Crystal & Case & Theory & Remark & C 1s BE (vs. E_vac of the adsorbate-free surface, one-point calibration to experiment) [eV] \\
\hline
(101) surface of α-cristobalite SiO2 with a single-silanol density of 4.9 nm⁻² & C atom (in C3H10N, which has no bond to the surface; bonded to 3 H and N) of reacted HNEtMe (turned into C3H10N (with H from the slab, with no bond to the surface)), areal coverage of 0.61 per square nanometer & r2SCAN ΔSCF on r2SCAN+rVV10 geometries & its lab check passed, but had no case like this; other products may be lower & 292.45 \\